Computed values

With rev-vdW-DF2//r2SCAN+rVV10, we obtain for the etch step (*O)3Si(NH2) + HCl(g) → (*O)3SiCl + NH3(g) (HCl replacing NH2) on single-silanol-terminated (101) surface of α-cristobalite SiO₂ with a hydroxyl density of 4.9 nm⁻² (1.63 nm² cell) (remark: r2SCAN+rVV10 missed its lab check on barriers; a higher saddle may lie on the way; the saddle covers only a later part of the step; the saddle covers only part of the step) a ΔE‡_rev (adsorbed products → TS) of 0.34 eV.
With HSE06-D3(BJ)//r2SCAN+rVV10, we obtain for the reaction AsH* → As* + H* (decomposition of an adsorbed fragment; the group's H moves to a surface Si atom that is two bonds from its site) bridging the two atoms of one dimer (Si and Si) on otherwise uncovered silicon (001) surface with 2×1 periodicity (2.36 nm² cell) (remark: r2SCAN+rVV10 missed its lab check on barriers; a spin crossing wasn't calculated; its electronic state is in doubt; the path was followed in a higher electronic state) a reverse activation energy of 1.09 eV.